Task: estimate the transition-state theory with Eckart tunneling on r2SCAN-D4//ωB97X-D3(BJ) result for the gas-phase reaction MoCl5 + SiH(NH2)3 → MoHCl4 + SiCl(NH2)3 (second reactant: a molecular model of a hydride on nitride; surface modeled: silicon nitride) (remark: not checked against measurements; overstated, as the saddle lies below the reactants).
Answer: log10 of the rate constant in cm³ molecule⁻¹ s⁻¹ (100 °C, high-pressure limit) -15.2, log10 of the rate constant in cm³ molecule⁻¹ s⁻¹ (200 °C, high-pressure limit) -15.4, log10 of the rate constant in cm³ molecule⁻¹ s⁻¹ (300 °C, high-pressure limit) -15.4 and log10 of the rate constant in cm³ molecule⁻¹ s⁻¹ (400 °C, high-pressure limit) -15.5

Q: What does transition-state theory with Eckart tunneling on CCSD(T)//ωB97X-D3(BJ) give for the gas-phase formation of AlClF₂ and SiCl₃F from AlF₃ and SiCl₄ via ligand exchange (remark: not checked against measurements)?
A: The log10 of the rate constant in cm³ molecule⁻¹ s⁻¹ (100 °C, high-pressure limit) is -16.6, the log10 of the rate constant in cm³ molecule⁻¹ s⁻¹ (200 °C, high-pressure limit) is -16.1, the log10 of the rate constant in cm³ molecule⁻¹ s⁻¹ (300 °C, high-pressure limit) is -15.7 and the log10 of the rate constant in cm³ molecule⁻¹ s⁻¹ (400 °C, high-pressure limit) is -15.4.

Q: What does transition-state theory with Eckart tunneling on PW6B95-D3(BJ)//ωB97X-D3(BJ) give for the gas-phase reaction HfCl4 + Si(NH2)3 → HfCl3 + SiCl(NH2)3 (second reactant: a molecular model of a K centre, which is a threefold Si with an unpaired electron; surface modeled: silicon nitride) (remark: not checked against measurements; in ωB97M-V at 300 °C it's limited by collisions, so only an upper bound; the pair has a much lower bound form, so the molecule may stay on the site instead; another of the model's groups binds in the highest saddle, which may lie too low; overstated, as the saddle lies below the reactants; the pair may be trapped as a complex; strong spin-orbit coupling is left out)?
A: The log10 of the rate constant in cm³ molecule⁻¹ s⁻¹ (100 °C, high-pressure limit) is -10.2, the log10 of the rate constant in cm³ molecule⁻¹ s⁻¹ (200 °C, high-pressure limit) is -10.0, the log10 of the rate constant in cm³ molecule⁻¹ s⁻¹ (300 °C, high-pressure limit) is -10.1 and the log10 of the rate constant in cm³ molecule⁻¹ s⁻¹ (400 °C, high-pressure limit) is -10.5.

Q: What does transition-state theory with Eckart tunneling on PBE0-D3(BJ)//ωB97X-D3(BJ) give for the gas-phase reaction MoOCl4 + HOSiH2OSiH2OH → MoO(OSiH2OSiH2OH)Cl3 + HCl (second reactant: a molecular model of a pair of neighbouring silanols; surface modeled: silica) (remark: not checked against measurements; a proton relay through the neighboring OH wasn't searched, and can be far lower)?
A: The log10 of the rate constant in cm³ molecule⁻¹ s⁻¹ (100 °C, high-pressure limit) is -16.0, the log10 of the rate constant in cm³ molecule⁻¹ s⁻¹ (200 °C, high-pressure limit) is -16.0, the log10 of the rate constant in cm³ molecule⁻¹ s⁻¹ (300 °C, high-pressure limit) is -16.0 and the log10 of the rate constant in cm³ molecule⁻¹ s⁻¹ (400 °C, high-pressure limit) is -16.0.

Q: What does transition-state theory with Eckart tunneling on PBE0-D3(BJ)//ωB97X-D3(BJ) give for the gas-phase reaction HCl + Si(OSiH3)3 → H + SiCl(OSiH3)3 (second reactant: a molecular model of an E′ centre, which is a threefold Si with an unpaired electron; surface modeled: silica) (remark: not checked against measurements)?
A: The log10 of the rate constant in cm³ molecule⁻¹ s⁻¹ (100 °C, high-pressure limit) is -17.0, the log10 of the rate constant in cm³ molecule⁻¹ s⁻¹ (200 °C, high-pressure limit) is -16.2, the log10 of the rate constant in cm³ molecule⁻¹ s⁻¹ (300 °C, high-pressure limit) is -15.6 and the log10 of the rate constant in cm³ molecule⁻¹ s⁻¹ (400 °C, high-pressure limit) is -15.2.

Task: estimate the transition-state theory with Eckart tunneling on ωB97M-V//ωB97X-D3(BJ) result for the formation of WO₂(N(CH₃)₂)Cl and SiH₃Cl from WO₂Cl₂ and SiH₃N(CH₃)₂ in the gas phase (remark: not checked against measurements).
Answer: log10 of the rate constant in cm³ molecule⁻¹ s⁻¹ (100 °C, high-pressure limit) -17.9, log10 of the rate constant in cm³ molecule⁻¹ s⁻¹ (200 °C, high-pressure limit) -17.5, log10 of the rate constant in cm³ molecule⁻¹ s⁻¹ (300 °C, high-pressure limit) -17.3 and log10 of the rate constant in cm³ molecule⁻¹ s⁻¹ (400 °C, high-pressure limit) -17.0

Q: What does transition-state theory with Eckart tunneling on PBE0-D3(BJ)//ωB97X-D3(BJ) give for the gas-phase conversion of Ru(dmbd)(CO)₂ into RuH(dmbd)(CH₃)(CO)₂ through oxidative addition of CH₄ (dmbd: 2,3-dimethylbutadiene) (remark: the same calculation in ωB97M-V missed its lab check on rates; may be far slower at low pressure)?
A: The log10 of the rate constant in cm³ molecule⁻¹ s⁻¹ (100 °C, high-pressure limit) is -22.0, the log10 of the rate constant in cm³ molecule⁻¹ s⁻¹ (200 °C, high-pressure limit) is -20.1, the log10 of the rate constant in cm³ molecule⁻¹ s⁻¹ (300 °C, high-pressure limit) is -18.9 and the log10 of the rate constant in cm³ molecule⁻¹ s⁻¹ (400 °C, high-pressure limit) is -18.0.

Q: What does transition-state theory with Eckart tunneling on r2SCAN-D4//ωB97X-D3(BJ) give for the abstraction TiBr₄(g) + CH₃(g) → TiBr₃(g) + CH₃Br(g) (remark: not checked against measurements)?
A: The log10 of the rate constant in cm³ molecule⁻¹ s⁻¹ (100 °C, high-pressure limit) is -16.0, the log10 of the rate constant in cm³ molecule⁻¹ s⁻¹ (200 °C, high-pressure limit) is -14.4, the log10 of the rate constant in cm³ molecule⁻¹ s⁻¹ (300 °C, high-pressure limit) is -13.6 and the log10 of the rate constant in cm³ molecule⁻¹ s⁻¹ (400 °C, high-pressure limit) is -13.2.

Q: What does transition-state theory with Eckart tunneling on ωB97M-V//ωB97X-D3(BJ) give for the gas-phase reaction Al(CH3)3 + cyclo[OSiH2OSiH2OSiH2OSiH2] → Al(OSiH2OSiH2OSiH2OSiH2CH3)(CH3)2 (second reactant: a molecular model of a siloxane ring of four Si; surface modeled: silica) (remark: not checked against measurements)?
A: The log10 of the rate constant in cm³ molecule⁻¹ s⁻¹ (100 °C, high-pressure limit) is -20.1, the log10 of the rate constant in cm³ molecule⁻¹ s⁻¹ (200 °C, high-pressure limit) is -19.2, the log10 of the rate constant in cm³ molecule⁻¹ s⁻¹ (300 °C, high-pressure limit) is -18.6 and the log10 of the rate constant in cm³ molecule⁻¹ s⁻¹ (400 °C, high-pressure limit) is -18.1.

Task: estimate the transition-state theory with Eckart tunneling on CCSD(T)//ωB97X-D3(BJ) result for the gas-phase formation of GeH₃N(CH₃)₂ and SiH₄ from GeH₄ and SiH₃N(CH₃)₂ via ligand exchange (remark: not checked against measurements; its basis overbinds saddles with such heavy atoms, so the barrier is probably too low).
Answer: log10 of the rate constant in cm³ molecule⁻¹ s⁻¹ (100 °C, high-pressure limit) -34.1, log10 of the rate constant in cm³ molecule⁻¹ s⁻¹ (200 °C, high-pressure limit) -29.8, log10 of the rate constant in cm³ molecule⁻¹ s⁻¹ (300 °C, high-pressure limit) -27.0 and log10 of the rate constant in cm³ molecule⁻¹ s⁻¹ (400 °C, high-pressure limit) -25.0

Q: What does transition-state theory with Eckart tunneling on CCSD(T)//ωB97X-D3(BJ) give for the vapor-phase oxidative addition (OA) step PtCl₂(CO)₂ + SiH₄ → PtH(SiH₃)Cl₂(CO)₂ (remark: the same calculation in ωB97M-V missed its lab check on rates; may be far slower at low pressure; its basis overbinds saddles with such heavy atoms, so the barrier is probably too low)?
A: The log10 of the rate constant in cm³ molecule⁻¹ s⁻¹ (100 °C, high-pressure limit) is -25.0, the log10 of the rate constant in cm³ molecule⁻¹ s⁻¹ (200 °C, high-pressure limit) is -22.3, the log10 of the rate constant in cm³ molecule⁻¹ s⁻¹ (300 °C, high-pressure limit) is -20.6 and the log10 of the rate constant in cm³ molecule⁻¹ s⁻¹ (400 °C, high-pressure limit) is -19.3.

Task: estimate the transition-state theory with Eckart tunneling on PBE0-D3(BJ)//ωB97X-D3(BJ) result for the gas-phase protolysis MoCl5 + (CH3)3CNH2 → Mo((CH3)3CNH)Cl4 + HCl (remark: the same calculation in ωB97M-V missed its lab check on rates).
Answer: log10 of the rate constant in cm³ molecule⁻¹ s⁻¹ (100 °C, high-pressure limit) -17.0, log10 of the rate constant in cm³ molecule⁻¹ s⁻¹ (200 °C, high-pressure limit) -16.7, log10 of the rate constant in cm³ molecule⁻¹ s⁻¹ (300 °C, high-pressure limit) -16.5 and log10 of the rate constant in cm³ molecule⁻¹ s⁻¹ (400 °C, high-pressure limit) -16.3

Task: estimate the transition-state theory with Eckart tunneling on CCSD(T)//ωB97X-D3(BJ) result for the gas-phase formation of SiCl₃N(CH₃)₂ and SiH₃Cl from SiCl₄ and SiH₃N(CH₃)₂ via ligand exchange (remark: not checked against measurements; part of the path wasn't followed, so the barrier may be higher).
Answer: log10 of the rate constant in cm³ molecule⁻¹ s⁻¹ (100 °C, high-pressure limit) -26.7, log10 of the rate constant in cm³ molecule⁻¹ s⁻¹ (200 °C, high-pressure limit) -24.4, log10 of the rate constant in cm³ molecule⁻¹ s⁻¹ (300 °C, high-pressure limit) -22.9 and log10 of the rate constant in cm³ molecule⁻¹ s⁻¹ (400 °C, high-pressure limit) -21.8

Q: What does transition-state theory with Eckart tunneling on ωB97M-V//ωB97X-D3(BJ) give for the gas-phase ligand exchange MoCp(CO)2(NO) + AlH3 → MoH(CO)2(NO) + AlH2Cp (remark: not checked against measurements; in ωB97M-V at 300 °C it's limited by the products' separation, so only an upper bound; one step's saddle wasn't found in DFT)?
A: The log10 of the rate constant in cm³ molecule⁻¹ s⁻¹ (100 °C, high-pressure limit) is -38.5, the log10 of the rate constant in cm³ molecule⁻¹ s⁻¹ (200 °C, high-pressure limit) is -31.7, the log10 of the rate constant in cm³ molecule⁻¹ s⁻¹ (300 °C, high-pressure limit) is -27.3 and the log10 of the rate constant in cm³ molecule⁻¹ s⁻¹ (400 °C, high-pressure limit) is -24.2.

Task: estimate the transition-state theory with Eckart tunneling on r2SCAN-D4//ωB97X-D3(BJ) result for the gas-phase formation of Al(CH₃)₂Cl and SiH₃Cl from AlH(CH₃)₂ and SiH₂Cl₂ via ligand exchange (remark: not checked against measurements; overstated, as the saddle lies below the reactants).
Answer: log10 of the rate constant in cm³ molecule⁻¹ s⁻¹ (100 °C, high-pressure limit) -12.7, log10 of the rate constant in cm³ molecule⁻¹ s⁻¹ (200 °C, high-pressure limit) -13.1, log10 of the rate constant in cm³ molecule⁻¹ s⁻¹ (300 °C, high-pressure limit) -13.4 and log10 of the rate constant in cm³ molecule⁻¹ s⁻¹ (400 °C, high-pressure limit) -13.5

Task: estimate the transition-state theory with Eckart tunneling on r2SCAN-D4//ωB97X-D3(BJ) result for the gas-phase reaction Ru(C2H5)Cp(CO)2 + Si(NH2)4 → Ru(NHSi(NH2)3)Cp(CO)2 + C2H6 (second reactant: a molecular model of an amino group; surface modeled: silicon nitride) (remark: not checked against measurements; another of the model's groups binds in the highest saddle, which may lie too low).
Answer: log10 of the rate constant in cm³ molecule⁻¹ s⁻¹ (100 °C, high-pressure limit) -35.8, log10 of the rate constant in cm³ molecule⁻¹ s⁻¹ (200 °C, high-pressure limit) -31.8, log10 of the rate constant in cm³ molecule⁻¹ s⁻¹ (300 °C, high-pressure limit) -29.1 and log10 of the rate constant in cm³ molecule⁻¹ s⁻¹ (400 °C, high-pressure limit) -27.2

Task: estimate the transition-state theory with Eckart tunneling on PBE0-D3(BJ)//ωB97X-D3(BJ) result for the vapor-phase oxidative addition (OA) step W(CO)₅ + HCl → WHCl(CO)₅ (remark: the same calculation in ωB97M-V missed its lab check on rates; overstated, as the saddle lies below the reactants; may be far slower at low pressure).
Answer: log10 of the rate constant in cm³ molecule⁻¹ s⁻¹ (100 °C, high-pressure limit) -9.8, log10 of the rate constant in cm³ molecule⁻¹ s⁻¹ (200 °C, high-pressure limit) -10.3, log10 of the rate constant in cm³ molecule⁻¹ s⁻¹ (300 °C, high-pressure limit) -10.6 and log10 of the rate constant in cm³ molecule⁻¹ s⁻¹ (400 °C, high-pressure limit) -10.9

Task: estimate the transition-state theory with Eckart tunneling on PW6B95-D3(BJ)//ωB97X-D3(BJ) result for the abstraction PtCl₂(CO)₂(g) + H(g) → PtCl(CO)₂(g) + HCl(g) (remark: not checked against measurements; in ωB97M-V at 300 °C it's limited by collisions, so only an upper bound; overstated, as the saddle lies below the reactants; strong spin-orbit coupling is left out).
Answer: log10 of the rate constant in cm³ molecule⁻¹ s⁻¹ (100 °C, high-pressure limit) -8.7, log10 of the rate constant in cm³ molecule⁻¹ s⁻¹ (200 °C, high-pressure limit) -8.6, log10 of the rate constant in cm³ molecule⁻¹ s⁻¹ (300 °C, high-pressure limit) -8.6 and log10 of the rate constant in cm³ molecule⁻¹ s⁻¹ (400 °C, high-pressure limit) -8.5

Task: estimate the transition-state theory with Eckart tunneling on PBE0-D3(BJ)//ωB97X-D3(BJ) result for the gas-phase reaction CH3C(O)OH + Si(OH)3(Si(OH)3) → SiH(OH)3 + Si(OH)3(OC(O)(CH3)) (second reactant: a molecular model of an oxygen vacancy, which is an Si-Si bond; surface modeled: silica) (remark: not checked against measurements).
Answer: log10 of the rate constant in cm³ molecule⁻¹ s⁻¹ (100 °C, high-pressure limit) -30.9, log10 of the rate constant in cm³ molecule⁻¹ s⁻¹ (200 °C, high-pressure limit) -27.9, log10 of the rate constant in cm³ molecule⁻¹ s⁻¹ (300 °C, high-pressure limit) -25.9 and log10 of the rate constant in cm³ molecule⁻¹ s⁻¹ (400 °C, high-pressure limit) -24.4

Q: What does transition-state theory with Eckart tunneling on PBE0-D3(BJ)//ωB97X-D3(BJ) give for the gas-phase silylation Ru(Me-amd)2(CO)2 + SiH4 → Ru(Me-amd)(SiH3)(CO)2 + HMe-amd (HMe-amd: N,N'-dimethylacetamidine, Me-amd: N,N'-dimethylacetamidinate) (remark: not checked against measurements)?
A: The log10 of the rate constant in cm³ molecule⁻¹ s⁻¹ (100 °C, high-pressure limit) is -21.9, the log10 of the rate constant in cm³ molecule⁻¹ s⁻¹ (200 °C, high-pressure limit) is -20.3, the log10 of the rate constant in cm³ molecule⁻¹ s⁻¹ (300 °C, high-pressure limit) is -19.2 and the log10 of the rate constant in cm³ molecule⁻¹ s⁻¹ (400 °C, high-pressure limit) is -18.4.

Q: What does transition-state theory with Eckart tunneling on PBE0-D3(BJ)//ωB97X-D3(BJ) give for the gas-phase reaction Si(CH3)2(N(CH3)2)2 + Si(NH2)4 → Si(CH3)2(NH2)(N(CH3)2) + Si(NH2)3(N(CH3)2) (second reactant: a molecular model of an amino group; surface modeled: silicon nitride) (remark: not checked against measurements; one step's saddle wasn't found in DFT)?
A: The log10 of the rate constant in cm³ molecule⁻¹ s⁻¹ (100 °C, high-pressure limit) is -33.7, the log10 of the rate constant in cm³ molecule⁻¹ s⁻¹ (200 °C, high-pressure limit) is -30.1, the log10 of the rate constant in cm³ molecule⁻¹ s⁻¹ (300 °C, high-pressure limit) is -27.7 and the log10 of the rate constant in cm³ molecule⁻¹ s⁻¹ (400 °C, high-pressure limit) is -26.0.

Q: What does transition-state theory with Eckart tunneling on PW6B95-D3(BJ)//ωB97X-D3(BJ) give for the gas-phase abstraction Co(tmeda)Cl2 + CH3 → Co(tmeda)Cl + CH3Cl (tmeda: tetramethylethylenediamine) (remark: not checked against measurements)?
A: The log10 of the rate constant in cm³ molecule⁻¹ s⁻¹ (100 °C, high-pressure limit) is -26.0, the log10 of the rate constant in cm³ molecule⁻¹ s⁻¹ (200 °C, high-pressure limit) is -23.5, the log10 of the rate constant in cm³ molecule⁻¹ s⁻¹ (300 °C, high-pressure limit) is -21.9 and the log10 of the rate constant in cm³ molecule⁻¹ s⁻¹ (400 °C, high-pressure limit) is -20.7.

Task: estimate the transition-state theory with Eckart tunneling on PBE0-D3(BJ)//ωB97X-D3(BJ) result for the gas-phase reaction HCl + Si(NH2)(OSiH3)3 → NH3 + SiCl(OSiH3)3 (second reactant: a molecular model of an amino group on oxide; surface modeled: silicon oxynitride) (remark: not checked against measurements; overstated, as the saddle lies below the reactants).
Answer: log10 of the rate constant in cm³ molecule⁻¹ s⁻¹ (100 °C, high-pressure limit) -15.2, log10 of the rate constant in cm³ molecule⁻¹ s⁻¹ (200 °C, high-pressure limit) -15.1, log10 of the rate constant in cm³ molecule⁻¹ s⁻¹ (300 °C, high-pressure limit) -15.0 and log10 of the rate constant in cm³ molecule⁻¹ s⁻¹ (400 °C, high-pressure limit) -14.9

Q: What does transition-state theory with Eckart tunneling on PW6B95-D3(BJ)//ωB97X-D3(BJ) give for the gas-phase oxidative addition WCp2 + CH4 → WH(CH3)Cp2 (remark: the same calculation in ωB97M-V missed its lab check on rates; needs a change of spin, so may be far slower; may be far slower at low pressure; a path in another spin may be far faster; strong spin-orbit coupling is left out)?
A: The log10 of the rate constant in cm³ molecule⁻¹ s⁻¹ (100 °C, triplet path, high-pressure limit) is -36.6, the log10 of the rate constant in cm³ molecule⁻¹ s⁻¹ (200 °C, triplet path, high-pressure limit) is -31.5, the log10 of the rate constant in cm³ molecule⁻¹ s⁻¹ (300 °C, triplet path, high-pressure limit) is -28.1 and the log10 of the rate constant in cm³ molecule⁻¹ s⁻¹ (400 °C, triplet path, high-pressure limit) is -25.7.